crystal & symmetry & case & method & result \\
\hline
Nb4BPO2 & P-3m1 & - & PBE & density of states within about 0.2 eV of the Fermi level 0.503 states/eV per atom \\
Ta6CN2 & P312 & - & PBEsol & density of states within about 0.2 eV of the Fermi level 0.298 states/eV per atom \\
Sc2MgC2 & P-3m1 & - & PBE & density of states within about 0.2 eV of the Fermi level 0.058 states/eV per atom \\
Al2Ti & Cmmm & -0.75% biaxial strain in the (001) plane & r²SCAN & density of states within about 0.2 eV of the Fermi level 0.380 states/eV per atom \\
WNbSe2Te2 & P3m1 & +3% biaxial strain in the (0001) plane & rev-vdW-DF2 & density of states within about 0.2 eV of the Fermi level 0.576 states/eV per atom; energy relative to the unstrained cell 19.46 meV/atom; mean in-plane stress, positive in tension 4.377 GPa \\
VHfO4 & P4/mmm & - & LAK & density of states within about 0.2 eV of the Fermi level 0.091 states/eV per atom; spin polarisation near the Fermi level 99.35 %; largest spin moment on one atom 1.103 μB \\
Al4AgNi2Co & Pmmm & - & PBE & density of states within about 0.2 eV of the Fermi level 0.449 states/eV per atom; spin polarisation near the Fermi level -15.97 %; largest spin moment on one atom 0.606 μB \\
Ti2NbHfSi4 & Pmmm & at 7.5 GPa & PBE & density of states within about 0.2 eV of the Fermi level 0.536 states/eV per atom \\